## Mn3Ni3SbP2 in P-6
SevenNet-l3i5 (machine-learned potential) results
modulus of rigidity (Hill average): 48.36 GPa
Hill Young's modulus EH: 131.0 GPa
elastic tensor component C11: 215.5 GPa
elastic tensor component C12: 121.3 GPa
elastic tensor component C13: 120.1 GPa
elastic tensor component C33: 198.2 GPa

## gallium telluride (GaTe), isolated sheet
GGA-PBEsol results
electron affinity: 3.82 eV

## GeSi5N8 in Pm, (010)-plane biaxial strain: -2.4%, cell clamped out of plane
DFT-LDA results
mean distance to the closest neighbouring atom: 1.706 angstrom
shortest N–neighbor distance in the first coordination shell: 1.687 angstrom
maximum distance from N to its first-shell neighbors: 1.796 angstrom

## 1T-hafnium disulfide
HSE results
calculated bandgap energy: 1.63 eV
expt.: band gap = 1.9 eV

## Cd3Ag2Au3Pd4 in P-3m1
MS2 results
density of states within about 0.4 eV of the Fermi energy: 0.335 states/eV per atom

## Mg6S3Te2Se in P31m, +1% biaxial strain in the (0001) plane
DFT-LDA results
calculated bandgap energy: 1.94 eV

## SnIn5AgCu in P4mm, P = 0.5 GPa
r²SCAN results
remark: doubtful
density of states within about 0.2 eV of the Fermi energy: 0.334 states/eV per atom

## Al2AsSb in Pmn2_1
PET-OMat-S (machine-learned potential) results
elastic-constant Debye temperature TD: 325.3 K

## 1T-hafnium diselenide in P-3m1, P = 2 GPa
DFT-LDA results
volume per atom: 22.4 Å^3/atom

## molybdenum diselenide (MoSe2), isolated sheet
PET-OMAD-S (machine-learned potential) results
mean 2D Young's modulus: 103.0 N/m

## Zn3PtSe3Te in P4/mmm
r²SCAN results
calculated bandgap energy: 0.00 eV

## Sn2TiS3Se3 in P3m1, -0.75% biaxial strain parallel to (0001)
r²SCAN results
calculated bandgap energy: 0.38 eV